{"compound": "SrCa2Zn2Ga2 (11-20) surface", "space_group": "R-3m, rhombohedral", "system": "6.7 Å thin film", "method": "HSE12", "E_vac − EF [eV]": 3.19}
{"compound": "Al6As5Sb", "space_group": "C222, orthorhombic", "system": "point defect As_Al (q = 0) (next to 3 As and 1 Sb), supercell of 24 atoms", "method": "DD-PBE0", "theoretical highest occupied to lowest unoccupied eigenvalue gap [eV]": 0.162}
{"compound": "La2VIr4Si3", "space_group": "P-4m2, tetragonal", "system": "point defect Ge_Si (5-fold site), 1-in-9 replacement", "method": "HSE06", "remark": "doubtful", "energy of substitution [eV]": 0.65}
{"compound": "SrCdAsI", "space_group": "R-3m, rhombohedral", "system": "ultrathin sheet, 2 monolayers", "method": "optB88-vdW", "theoretical min. direct gap [eV]": 0.677}
{"compound": "SrIrIn2", "space_group": "Cmcm", "method": "SCAN+rVV10", "remark": "doubtful: it includes the strain energy of another functional's geometry", "enthalpy of formation [eV per atom]": -0.53}
{"compound": "HfZr5GaBi2", "space_group": "Amm2, orthorhombic", "method": "LDA", "density of states within about 0.4 eV of the Fermi energy [states/eV per atom]": 0.501}
{"compound": "PbMgSnSe3", "space_group": "C2, monoclinic", "method": "LDA", "average volume per atom [A^3/atom]": 25.1}
{"compound": "LiNbFeSn", "space_group": "F-43m, cubic", "method": "PBEsol", "enthalpy of formation [eV per atom]": -0.28}
{"compound": "HfPt2Si2 (100) surface", "space_group": "I4/mmm, tetragonal", "system": "5.9 Å thin film", "method": "vdW-DF-C09", "E_vac − EF [eV]": 4.64}
{"compound": "CuAgHgSiSe2Te2", "space_group": "Aem2, orthorhombic", "method": "HSE06", "onset of the high-absorption region (α ≥ 10/μm) [eV]": 2.135, "reflectance R at λ = 589 nm [%]": 33.51, "n(589 nm)": 3.697, "extinction coefficient at 589 nm": 0.424, "n(193 nm)": 2.044, "extinction coefficient at 193 nm": 1.798}
{"compound": "Ru2Al3", "space_group": "I4/mmm", "system": "Li substituting for Al (next to 6 Al and 8 Ru), 1 in 15", "method": "PBEsol", "density of states within about 0.4 eV of the Fermi energy [states/eV per atom]": 0.474}
{"compound": "Be2Si2PAs3", "space_group": "C2, monoclinic", "system": "point defect Ge_As (site 1 of 2), Ge doping level: 4.17%", "method": "r²SCAN", "cell parameter a [Å]": 11.76, "b-axis length [Å]": 5.286, "c-axis length [Å]": 5.275, "avg. dopant–NN distance (4 neighbors) [Å]": 2.310, "change in cell volume per atom [%]": 0.045}
{"compound": "AuAg2", "space_group": "I4_1/amd, tetragonal", "system": "point defect V_Ag (q = 0) (next to 8 Ag and 4 Au), supercell of 24 atoms", "method": "HSE06", "density of states within about 0.4 eV of the Fermi energy [states/eV per atom]": 0.261}
{"compound": "ordered IrIn0.5Ga0.5", "space_group": "P4/mmm, tetragonal", "method": "r²SCAN", "density of states within about 0.2 eV of the Fermi energy [states/eV per atom]": 0.297, "average vF [10⁵ m/s]": 8.131}
{"compound": "NbS2Br2", "system": "Te substituting for Br in a sheet, 1 in 12", "method": "PBEsol", "CBM depth below vacuum [eV]": 5.06}
{"compound": "monoclinic ZrO2", "space_group": "P21/c", "system": "W substituting for Zr, 1 in 8", "method": "HSE06", "cell parameter a [Å]": 5.138, "b-axis length [Å]": 5.177, "c-axis length [Å]": 5.300, "avg. dopant–NN distance (7 neighbors) [Å]": 2.106, "change in cell volume per atom [%]": -1.211}
{"compound": "ZrInSn", "space_group": "Cmcm, orthorhombic", "system": "point defect V_In (q = 0), supercell of 36 atoms", "method": "r²SCAN", "density of states within about 0.4 eV of the Fermi energy [states/eV per atom]": 0.460}
{"compound": "ScTe", "space_group": "P6_3/mmc, hexagonal", "system": "point defect B_Te (site 2 of 2), 1-in-16 replacement", "method": "r²SCAN", "density of states within about 0.4 eV of the Fermi energy [states/eV per atom]": 0.613}
{"compound": "ScNi4Cd", "space_group": "F-43m", "system": "Co substituting for Ni, 1 in 16", "method": "SOGGA", "density of states within about 0.4 eV of the Fermi energy [states/eV per atom]": 0.889, "spin polarization near the Fermi level [%]": -7.23, "M_tot per cell [μ_B]": 0.871, "maximum atom-resolved spin moment [μ_B]": 0.673}
{"compound": "YH2Cl (11-20) surface", "space_group": "P6/mmm, hexagonal", "system": "11.4 Å thin film", "method": "PBEsol", "CBM depth below vacuum [eV]": 3.65}
{"compound": "La2PtSn2", "space_group": "C2/m, monoclinic", "method": "r²SCAN", "minimum interatomic distance [Å]": 2.741}
{"compound": "HfGeO4", "space_group": "Cmmm, orthorhombic", "system": "point defect Hf_Ge (q = 0), supercell size: 24 atoms, reference: pure elements", "method": "PBEsol", "formation enthalpy [eV]": -5.41}
{"compound": "GeO", "space_group": "Pmn2_1, orthorhombic", "method": "rVV10", "theoretical band gap Eg [eV]": 1.34}
{"compound": "ordered In0.5Ga0.5As", "space_group": "Pmm2, orthorhombic", "system": "point defect In_As (q = 0) (next to 4 Ga), supercell size: 24 atoms, reference: pure elements", "method": "r2SCAN+D3(BJ)-ATM", "formation enthalpy [eV]": 2.38}